Hf3Ti3PtAl2 (Amm2) was studied in MACE-MPA-0 (machine-learned potential), where its lowest Γ-point phonon frequency excluding acoustic modes (imaginary reported as negative) equals 69.82 cm-1.